Within hybrid DFT (HSE06), a gallium interstitial defect (Ga$_\text{i}$) in theta-aluminum(III) oxide (in the most stable geometry along its diffusion pathway) (remark: a rival form or path lies close; not checked against measurements) is found to have a min eig(P$_{ij}$), elastic dipole tensor, q = +3, E$_F$ − E$_{VBM}$ = 0 (positive for expansion) of 9.8 eV, a P$_2$ (principal elastic dipole components ordered P$_1$ ≤ P$_2$ ≤ P$_3$, positive = expansive), q = +3, E$_F$ = E$_{VBM}$ of 22.4 eV and an elastic dipole tensor, max. principal value (q = +3, E$_F$ at VBM, > 0 for expansion) of 24.3 eV.